Computed values

PBE run on Ir₆Pt (space group R3̄m, No. 166), uniaxially strained by +0.5% along [0001] finished: density of states within about 0.2 eV of the Fermi level = 1.098 states/eV per atom, energy relative to the unstrained cell = 0.578 meV/atom, uniaxial stress, positive in tension = 2.532 GPa
LAK run on HfO₆RuSr₂ (space group P4/mmm, No. 123), pressure: 8 GPa (remark: doubtful) finished: density of states within about 0.2 eV of the Fermi level = 0.184 states/eV per atom, spin polarisation near the Fermi level = -90.35 %, largest spin moment on one atom = 1.470 μB
LDA run on SnSi2 (space group P6/mmm) finished: density of states within about 0.2 eV of the Fermi level = 0.548 states/eV per atom, mean Fermi velocity = 10.77 10⁵ m/s, energy relative to the P-3m1 structure = 285.1 meV/atom
PBEsol run on NiV₃ (space group Pm3̄n, No. 223) finished: density of states within about 0.2 eV of the Fermi level = 1.393 states/eV per atom
LDA run on Au2In (space group I4/mmm), on the lattice of Au2Al finished: density of states within about 0.2 eV of the Fermi level = 0.234 states/eV per atom, mean Fermi velocity = 12.43 10⁵ m/s
r2SCAN+rVV10 run on IrNiSi₄Ti₂ (space group Pm, No. 6) finished: density of states within about 0.2 eV of the Fermi level = 0.425 states/eV per atom
rev-vdW-DF2 run on Mg2ZnSi2 (space group P2/c) (remark: doubtful) finished: density of states within about 0.2 eV of the Fermi level = 0.195 states/eV per atom
r2SCAN run on Ni, (001)-plane biaxial strain: -1.5% finished: density of states within about 0.2 eV of the Fermi level = 1.312 states/eV per atom, mean Fermi velocity = 3.356 10⁵ m/s, spin polarisation near the Fermi level = -77.74 %, largest spin moment on one atom = 0.733 μB [lab value: unstrained Ni (fcc, Fm-3m): ordered moment = 0.6 μB (for Ni, 0 K, neutron diffraction)]
r2SCAN run on TiTaMo2 (space group P4/mmm) finished: density of states within about 0.2 eV of the Fermi level = 1.249 states/eV per atom, mean Fermi velocity = 4.487 10⁵ m/s
WC run on NiSi (space group Pmmn, No. 59), uniaxially strained by +0.5% along [010] finished: density of states within about 0.2 eV of the Fermi level = 0.274 states/eV per atom, mean Fermi velocity = 5.865 10⁵ m/s
PBE run on InLi₂Ni (space group F4̄3m, No. 216), +2.4% (111) biaxial strain, out-of-plane dimension fixed finished: density of states within about 0.2 eV of the Fermi level = 0.475 states/eV per atom, mean Fermi velocity = 6.684 10⁵ m/s
PBE run on TiNbC2 (space group P4/mmm) finished: density of states within about 0.2 eV of the Fermi level = 0.326 states/eV per atom, mean Fermi velocity = 6.331 10⁵ m/s, shear modulus (Hill average) = 208.4 GPa, Young's modulus (Hill average) = 500.2 GPa, elastic constant C11 = 544.9 GPa, elastic constant C12 = 174.8 GPa